Relaxed structures from a DFT study of Be on Ga's site at the As core of the Lomer edge dislocation in GaAs (F-43m)

They can include metastable forms and reference structures, such as a clean host or a free molecule. Learned potentials proposed many of the starting structures, and made any amorphous part.

The defect in the dipole's cell (As280BeGa279, charge -1), relaxed in r2SCAN:
560
Lattice="19.9079 -20.1493 -2.0116 19.9108 20.1493 1.9971 0 0 16.0337" pbc="T T T"
Ga 20.435 -12.279 -0.066
Ga 19.948 -17.991 -0.009
As 18.082 -16.489 -0.026
As 22.033 -16.548 -0.023
Ga 24.417 -12.285 -0.019
Ga 16.556 -12.141 -0.014
Ga 12.637 -11.977 -0.006
As 26.504 -10.886 -0.013
As 18.541 -10.756 -0.018
As 22.441 -10.817 -0.021
As 10.618 -10.674 -0.004
As 14.643 -10.679 -0.008
Ga 8.634 -6.675 -0.004
Ga 12.601 -6.677 -0.007
Ga 16.506 -6.581 -0.016
Ga 20.367 -6.493 -0.019
Ga 24.37 -6.485 -0.019
Ga 28.466 -6.38 -0.013
Ga 32.583 -6.377 -0.012
As 10.617 -5.363 -0.005
As 6.728 -5.223 -0.004
As 14.511 -5.233 -0.008
As 18.357 -5.044 -0.009
As 22.315 -5.036 -0.011
As 26.351 -4.984 -0.013
As 34.695 -4.973 -0.013
As 30.525 -4.854 -0.012
Ga 9.398 -1.236 -0.004
Ga 11.833 -1.24 -0.004
Ga 5.548 -0.818 -0.002
Ga 15.677 -0.825 -0.007
Ga 1.537 -0.736 -0.001
Ga 19.691 -0.748 -0.008
Ga 23.728 -0.704 -0.01
Ga 37.328 -0.69 -0.014
Ga 27.821 -0.623 -0.011
Ga 33.243 -0.614 -0.013
As 19.553 -19.398 1.994
Ga 18.298 -15.093 1.991
Ga 22.247 -15.14 1.991
As 20.326 -13.664 1.979
As 24.34 -13.736 1.992
As 16.48 -13.516 1.995
Ga 18.533 -9.373 1.988
Ga 22.449 -9.381 1.985
Ga 26.495 -9.398 1.991
Ga 30.522 -9.402 1.992
Ga 10.618 -9.331 2
Ga 14.63 -9.336 1.996
As 8.607 -8.016 2.001
As 12.627 -8.017 1.999
As 16.583 -7.938 1.997
As 20.47 -7.905 1.994
As 24.459 -7.936 1.992
As 28.509 -7.877 1.993
Ga 10.616 -4.03 1.999
Ga 6.844 -3.861 2.001
Ga 14.39 -3.87 1.996
Ga 18.16 -3.634 1.995
Ga 22.13 -3.606 1.993
Ga 26.219 -3.527 1.991
Ga 34.833 -3.516 1.992
Ga 30.53 -3.36 1.992
As 8.792 -2.512 1.999
As 12.442 -2.517 1.999
As 5.119 -2.213 2.002
As 16.111 -2.217 1.997
As 20.048 -2.154 1.996
As 24.057 -2.123 1.994
As 36.993 -2.113 1.99
As 28.222 -2.027 1.993
As 32.832 -2.019 1.991
Ga 8.172 1.913 2.001
Ga 13.045 1.91 1.998
Ga 4.039 2.112 1.997
Ga 17.177 2.096 1.997
Ga 21.191 2.142 1.996
Ga 25.13 2.203 1.996
Ga 35.939 2.223 1.984
Ga 28.796 2.68 1.993
Ga 32.265 2.685 1.992
As 10.612 3.108 1.999
As 6.233 3.472 1.998
As 14.99 3.466 1.998
As 19.096 3.582 1.997
As 23.068 3.634 1.996
As 26.771 3.93 1.994
As 34.285 3.937 1.99
As 30.528 4.278 1.992
Ga 8.592 7.72 1.999
Ga 12.63 7.719 1.999
Ga 16.709 7.865 1.998
Ga 20.703 7.899 1.997
Ga 24.598 8.007 1.995
Ga 28.514 8.171 1.994
As 10.613 9.243 1.999
As 14.629 9.265 1.999
As 18.688 9.336 1.998
As 22.611 9.395 1.995
As 26.505 9.47 1.995
Ga 24.645 13.587 1.994
Ga 16.765 13.683 1.998
Ga 20.774 13.675 1.997
As 18.824 15.124 1.997
As 22.787 15.113 1.996
Ga 19.947 -17.999 4.001
As 22.039 -16.561 4
As 18.074 -16.505 4
Ga 20.437 -12.258 4
Ga 24.424 -12.288 3.999
Ga 16.549 -12.144 4.002
Ga 12.635 -11.978 4.004
As 26.506 -10.886 3.998
As 18.533 -10.755 4.002
As 22.449 -10.815 3.999
As 10.617 -10.673 4.004
As 14.641 -10.679 4.003
Ga 8.633 -6.674 4.006
Ga 12.6 -6.676 4.003
Ga 16.5 -6.572 4.003
Ga 20.367 -6.487 4
Ga 24.375 -6.478 3.998
Ga 28.468 -6.381 3.997
Ga 32.583 -6.377 3.996
As 10.616 -5.362 4.004
As 6.727 -5.222 4.006
As 14.507 -5.228 4.004
As 18.356 -5.042 4.001
As 22.317 -5.034 4
As 26.354 -4.98 3.998
As 34.695 -4.973 3.996
As 30.526 -4.854 3.997
Ga 9.399 -1.237 4.004
Ga 11.834 -1.242 4.004
Ga 5.547 -0.816 4.005
Ga 15.677 -0.827 4.002
Ga 1.538 -0.736 4.006
Ga 19.691 -0.749 4.001
Ga 23.728 -0.705 3.999
Ga 37.326 -0.692 3.994
Ga 27.82 -0.624 3.998
Ga 33.242 -0.614 3.995
As 7.748 0.529 4.005
As 13.48 0.528 4.002
As 3.672 0.702 4.003
As 17.553 0.692 4.001
As 21.585 0.741 4
As 25.622 0.813 4
As 35.435 0.828 3.99
As 29.285 1.341 3.997
As 31.773 1.346 3.996
Ga 10.61 4.634 4.004
Ga 6.393 4.913 4.004
Ga 14.828 4.909 4.002
Ga 18.883 5.006 4.001
Ga 22.851 5.051 4
Ga 26.682 5.304 3.998
Ga 34.379 5.309 3.995
Ga 30.53 5.579 3.997
As 8.577 6.214 4.004
As 12.649 6.214 4.003
As 16.794 6.411 4.002
As 20.813 6.475 4.001
As 24.666 6.629 3.999
As 28.518 6.836 3.998
As 32.538 6.838 3.996
Ga 14.641 10.756 4.003
Ga 18.688 10.783 4.002
Ga 22.612 10.79 4
Ga 26.516 10.817 3.999
As 16.678 12.221 4.003
As 24.564 12.217 3.999
As 12.63 12.274 4.004
As 20.671 12.25 4.001
Ga 22.98 16.527 4
Ga 19.012 16.558 4.002
As 21.093 18.004 4
As 19.553 -19.398 6.008
Ga 18.298 -15.093 6.01
Ga 22.247 -15.139 6.008
As 20.326 -13.664 6.021
As 24.34 -13.736 6.006
As 16.48 -13.516 6.01
Ga 18.533 -9.373 6.016
Ga 22.449 -9.381 6.013
Ga 26.495 -9.398 6.005
Ga 30.522 -9.402 6.002
Ga 10.618 -9.331 6.009
Ga 14.63 -9.336 6.009
As 8.607 -8.017 6.01
As 12.627 -8.017 6.008
As 16.583 -7.938 6.009
As 20.47 -7.905 6.007
As 24.459 -7.936 6.004
As 28.509 -7.877 6.002
Ga 10.616 -4.03 6.009
Ga 6.843 -3.859 6.009
Ga 14.389 -3.87 6.011
Ga 18.16 -3.634 6.007
Ga 22.129 -3.606 6.006
Ga 26.219 -3.527 6.004
Ga 34.833 -3.516 6
Ga 30.53 -3.36 6.001
As 8.792 -2.511 6.008
As 12.442 -2.516 6.01
As 5.118 -2.209 6.011
As 16.111 -2.217 6.007
As 20.048 -2.153 6.006
As 24.057 -2.123 6.004
As 36.992 -2.113 5.999
As 28.222 -2.027 6.003
As 32.832 -2.018 6
Ga 8.175 1.912 6.01
Ga 13.045 1.909 6.007
Ga 4.046 2.102 6.011
Ga 17.178 2.095 6.005
Ga 21.191 2.142 6.004
Ga 25.13 2.203 6.004
Ga 35.929 2.212 5.998
Ga 28.795 2.68 6.002
Ga 32.263 2.684 6.001
As 10.613 3.108 6.008
As 6.235 3.47 6.01
As 14.99 3.466 6.007
As 19.096 3.582 6.005
As 23.068 3.634 6.005
As 26.771 3.93 6.002
As 34.284 3.936 6
As 30.526 4.278 6.001
Ga 8.594 7.718 6.009
Ga 12.63 7.719 6.008
Ga 16.709 7.865 6.006
Ga 20.703 7.899 6.005
Ga 24.598 8.007 6.003
Ga 28.513 8.171 6.002
As 10.614 9.243 6.008
As 14.629 9.265 6.007
As 18.688 9.336 6.006
As 22.611 9.395 6.004
As 26.504 9.47 6.003
Ga 24.645 13.587 6.003
Ga 16.765 13.683 6.007
Ga 20.774 13.675 6.005
As 18.824 15.124 6.006
As 22.786 15.113 6.005
Ga 19.948 -17.991 8.011
As 18.082 -16.489 8.026
As 22.033 -16.548 8.022
Ga 24.417 -12.285 8.016
Ga 16.555 -12.142 8.019
Ga 12.637 -11.977 8.013
As 26.504 -10.886 8.009
As 18.541 -10.756 8.022
As 22.441 -10.817 8.018
As 10.618 -10.674 8.013
As 14.643 -10.679 8.014
Ga 8.634 -6.674 8.014
Ga 12.601 -6.677 8.014
Ga 16.506 -6.581 8.022
Ga 20.367 -6.493 8.019
Ga 24.37 -6.486 8.016
Ga 28.466 -6.381 8.007
Ga 32.583 -6.377 8.005
As 10.617 -5.363 8.013
As 6.728 -5.223 8.013
As 14.512 -5.233 8.015
As 18.357 -5.044 8.012
As 22.315 -5.036 8.01
As 26.351 -4.984 8.009
As 34.694 -4.973 8.005
As 30.525 -4.854 8.006
Ga 9.397 -1.236 8.013
Ga 11.833 -1.24 8.013
Ga 5.547 -0.816 8.017
Ga 15.677 -0.826 8.011
Ga 1.538 -0.736 8.017
Ga 19.691 -0.748 8.01
Ga 23.728 -0.704 8.008
Ga 37.326 -0.692 8.004
Ga 27.821 -0.623 8.007
Ga 33.242 -0.614 8.005
As 7.747 0.53 8.015
As 13.48 0.529 8.011
As 3.672 0.702 8.02
As 17.553 0.693 8.009
As 21.585 0.741 8.009
As 25.622 0.814 8.008
As 35.435 0.828 8.007
As 29.285 1.342 8.006
As 31.773 1.346 8.005
Ga 10.61 4.634 8.013
Ga 6.393 4.912 8.015
Ga 14.828 4.909 8.011
Ga 18.883 5.006 8.01
Ga 22.851 5.051 8.009
Ga 26.682 5.304 8.007
Ga 34.379 5.309 8.005
Ga 30.53 5.578 8.006
As 8.577 6.214 8.014
As 12.649 6.214 8.012
As 16.794 6.411 8.011
As 20.813 6.475 8.009
As 24.666 6.628 8.007
As 28.518 6.836 8.007
As 32.538 6.838 8.005
Ga 14.641 10.756 8.012
Ga 18.688 10.783 8.011
Ga 22.612 10.79 8.008
Ga 26.516 10.816 8.007
As 16.678 12.221 8.011
As 20.671 12.25 8.009
As 24.564 12.217 8.007
As 12.63 12.274 8.012
Ga 22.98 16.528 8.009
Ga 19.012 16.558 8.01
As 21.093 18.005 8.009
Ga 20.435 -12.279 8.067
As 19.553 -19.397 10.015
Ga 22.206 -15.098 10.023
Ga 18.346 -15.047 10.025
As 24.331 -13.734 10.019
As 16.486 -13.515 10.023
Ga 26.489 -9.396 10.016
Ga 30.52 -9.401 10.01
Ga 10.62 -9.332 10.018
Ga 14.635 -9.335 10.021
As 8.608 -8.017 10.018
As 12.629 -8.019 10.017
As 16.597 -7.953 10.023
As 20.469 -7.917 10.017
As 24.446 -7.948 10.018
As 28.507 -7.877 10.011
Ga 10.615 -4.03 10.017
Ga 6.844 -3.861 10.018
Ga 14.388 -3.868 10.017
Ga 18.16 -3.633 10.016
Ga 22.13 -3.605 10.014
Ga 26.22 -3.525 10.011
Ga 34.833 -3.516 10.009
Ga 30.53 -3.359 10.01
As 8.792 -2.511 10.017
As 12.441 -2.515 10.017
As 5.119 -2.213 10.019
As 16.111 -2.216 10.015
As 20.048 -2.153 10.014
As 24.057 -2.122 10.012
As 36.993 -2.113 10.008
As 28.223 -2.026 10.011
As 32.832 -2.019 10.009
Ga 8.172 1.914 10.019
Ga 13.044 1.91 10.015
Ga 4.039 2.112 10.026
Ga 17.177 2.096 10.014
Ga 21.191 2.143 10.013
Ga 25.13 2.203 10.013
Ga 35.938 2.222 10.012
Ga 28.796 2.681 10.011
Ga 32.265 2.685 10.01
As 10.611 3.109 10.018
As 6.233 3.472 10.021
As 14.99 3.466 10.015
As 19.096 3.582 10.014
As 23.068 3.634 10.013
As 26.771 3.93 10.011
As 34.285 3.937 10.01
As 30.528 4.278 10.01
Ga 8.592 7.72 10.019
Ga 12.63 7.719 10.016
Ga 16.709 7.865 10.015
Ga 20.703 7.899 10.013
Ga 24.598 8.007 10.012
Ga 28.514 8.171 10.011
As 10.614 9.243 10.017
As 14.629 9.265 10.016
As 18.688 9.336 10.015
As 22.611 9.395 10.012
As 26.505 9.47 10.012
Ga 24.645 13.587 10.012
Ga 16.765 13.683 10.016
Ga 20.774 13.675 10.014
As 18.824 15.124 10.014
As 22.786 15.113 10.013
As 20.332 -13.578 10.144
Ga 18.542 -9.408 10.066
Ga 22.44 -9.413 10.06
Ga 19.949 -17.986 12.018
As 22.038 -16.555 12.016
As 18.08 -16.488 12.017
Ga 24.366 -12.257 12.015
Be 20.43 -12.246 12.018
Ga 16.606 -12.116 12.019
Ga 12.651 -11.976 12.02
As 18.665 -10.855 12.019
As 22.319 -10.901 12.016
As 26.485 -10.888 12.015
As 10.626 -10.676 12.021
As 14.663 -10.686 12.019
Ga 8.634 -6.675 12.022
Ga 12.6 -6.676 12.02
Ga 16.5 -6.576 12.019
Ga 20.367 -6.494 12.017
Ga 24.375 -6.482 12.015
Ga 28.467 -6.38 12.014
Ga 32.583 -6.377 12.013
As 10.616 -5.363 12.021
As 6.728 -5.223 12.022
As 14.508 -5.229 12.02
As 18.356 -5.045 12.018
As 22.315 -5.036 12.017
As 26.353 -4.98 12.015
As 34.695 -4.973 12.013
As 30.526 -4.854 12.014
Ga 9.398 -1.236 12.021
Ga 11.833 -1.24 12.021
Ga 5.548 -0.818 12.023
Ga 15.676 -0.825 12.019
Ga 1.537 -0.735 12.025
Ga 19.691 -0.748 12.018
Ga 23.728 -0.703 12.016
Ga 37.328 -0.69 12.011
Ga 27.821 -0.623 12.015
Ga 33.243 -0.614 12.013
As 7.747 0.53 12.023
As 13.48 0.53 12.02
As 3.673 0.698 12.026
As 17.553 0.693 12.018
As 21.585 0.742 12.017
As 25.622 0.814 12.017
As 35.436 0.828 12.013
As 29.285 1.342 12.015
As 31.774 1.347 12.014
Ga 10.607 4.637 12.022
Ga 6.384 4.92 12.024
Ga 14.827 4.91 12.02
Ga 18.883 5.006 12.018
Ga 22.852 5.051 12.017
Ga 26.683 5.305 12.015
Ga 34.387 5.314 12.014
Ga 30.532 5.58 12.015
As 8.573 6.215 12.023
As 12.648 6.214 12.021
As 16.793 6.411 12.019
As 20.813 6.475 12.018
As 24.666 6.629 12.016
As 28.519 6.836 12.015
As 32.542 6.837 12.014
Ga 14.641 10.757 12.02
Ga 18.688 10.783 12.019
Ga 22.613 10.79 12.016
Ga 26.517 10.816 12.016
As 16.678 12.221 12.02
As 20.671 12.25 12.018
As 24.565 12.217 12.016
As 12.629 12.274 12.021
Ga 22.98 16.527 12.017
Ga 19.012 16.558 12.019
As 21.093 18.004 12.018
As 20.332 -13.579 13.89
As 19.553 -19.397 14.02
Ga 22.207 -15.099 14.01
Ga 18.346 -15.047 14.009
As 24.331 -13.734 14.012
As 16.486 -13.515 14.016
Ga 18.541 -9.408 13.971
Ga 22.44 -9.413 13.972
Ga 26.489 -9.396 14.013
Ga 30.52 -9.401 14.017
Ga 10.62 -9.332 14.024
Ga 14.635 -9.335 14.018
As 8.609 -8.018 14.026
As 12.629 -8.019 14.023
As 16.597 -7.953 14.015
As 20.469 -7.917 14.018
As 24.446 -7.948 14.012
As 28.507 -7.877 14.018
Ga 10.615 -4.03 14.025
Ga 6.844 -3.861 14.026
Ga 14.388 -3.868 14.024
Ga 18.16 -3.633 14.02
Ga 22.13 -3.605 14.019
Ga 26.221 -3.525 14.018
Ga 34.834 -3.516 14.017
Ga 30.531 -3.359 14.018
As 8.792 -2.512 14.025
As 12.441 -2.515 14.026
As 5.119 -2.213 14.028
As 16.111 -2.216 14.023
As 20.048 -2.153 14.021
As 24.057 -2.122 14.02
As 36.993 -2.112 14.016
As 28.223 -2.026 14.019
As 32.833 -2.018 14.017
Ga 8.171 1.915 14.027
Ga 13.044 1.911 14.024
Ga 4.041 2.109 14.028
Ga 17.177 2.096 14.022
Ga 21.191 2.143 14.021
Ga 25.13 2.203 14.021
Ga 35.942 2.224 14.015
Ga 28.796 2.68 14.019
Ga 32.266 2.686 14.018
As 10.611 3.109 14.025
As 6.233 3.472 14.027
As 14.99 3.466 14.024
As 19.096 3.582 14.022
As 23.068 3.634 14.021
As 26.772 3.93 14.019
As 34.286 3.937 14.017
As 30.528 4.278 14.018
Ga 8.579 7.723 14.026
Ga 12.626 7.72 14.025
Ga 16.708 7.865 14.023
Ga 20.703 7.899 14.022
Ga 24.6 8.007 14.02
Ga 28.519 8.172 14.019
As 10.607 9.243 14.025
As 14.627 9.265 14.024
As 18.688 9.336 14.023
As 22.612 9.395 14.02
As 26.508 9.469 14.02
Ga 24.645 13.587 14.02
Ga 16.765 13.683 14.024
Ga 20.774 13.675 14.022
As 18.824 15.124 14.023
As 22.786 15.113 14.021
As 7.747 0.53 16.031
As 13.48 0.53 16.028
As 3.673 0.698 16.031
As 17.553 0.693 16.026
As 21.585 0.741 16.025
As 25.622 0.814 16.025
As 35.436 0.828 16.017
As 29.285 1.342 16.023
As 31.774 1.347 16.021
Ga 10.607 4.637 16.029
Ga 6.384 4.92 16.029
Ga 14.827 4.91 16.028
Ga 18.883 5.006 16.026
Ga 22.852 5.051 16.026
Ga 26.683 5.305 16.023
Ga 34.387 5.314 16.02
Ga 30.532 5.58 16.022
As 8.573 6.215 16.029
As 12.648 6.214 16.029
As 16.793 6.411 16.027
As 20.813 6.475 16.026
As 24.666 6.629 16.024
As 28.519 6.836 16.023
As 32.541 6.837 16.021
Ga 14.641 10.757 16.028
Ga 18.688 10.783 16.027
Ga 22.613 10.79 16.025
Ga 26.517 10.816 16.024
As 16.678 12.221 16.028
As 20.671 12.25 16.026
As 24.565 12.217 16.024
As 12.629 12.274 16.029
Ga 22.98 16.527 16.026
Ga 19.012 16.558 16.027
As 21.093 18.004 16.026
